Simulation summary

With r2SCAN, we obtain for LaPtIn6 [P4/mmm] a reflectance at a wavelength of 450 nm of 64 %, a reflectance at a wavelength of 550 nm of 61 %, a reflectance at a wavelength of 633 nm of 61 % and a reflectance at a wavelength of 650 nm of 60 %.
Calculations on Y5Sb4Te [#71] with r2SCAN+rVV10 yield a compression modulus of 66 GPa.
With r2SCAN, we obtain for Sr2TiO3F2 [P4/nmm] a rigidity modulus of 44.3 GPa, a Young's modulus (Y) of 116 GPa, a Poisson's coefficient ν of 0.31, a crystal density of 4.58 g/cm3, a B of 97.5 GPa and a universal anisotropy index A^U of 0.55.
With r2SCAN+rVV10, we obtain for K3Sm2YSe6 [C2/m] an electron DOS mass m_de of 1.4 m_0, a N_c at 300 K of 4e+19 per cm³, a spacing of the two lowest CBs of 0.37 eV, an effective mass of a hole (m*_h) of 0.72 m_0, a density of states effective mass of holes of 1.4 m_0 and a valence band effective density of states N_v at 300 K of 4e+19 per cm³.